When HfTa2Pt2S10 in C2/m is calculated with LDA, the calculated band gap is 0.00 eV.

When Ga2AlAs3 in I-4m2 (+2.4% biaxial strain in the (001) plane) is calculated with r2SCAN, the ε_⊥ (normal to the (001) plane) is -2.175 %.

We ran MS2 on monoclinic Hf1 O4 V1 in #12 and found that its net magnetization is 0.17 μ_B/atom.

When orthorhombic Cu1 O2 Sr1 in #65 is calculated with PBEsol+DMFT, the highest long-lived on-site d-electron moment in the paramagnetic (PM) phase is 0.000 Bohr magnetons and the largest unscreened (instantaneous) d-shell local moment is 0.878 Bohr magnetons.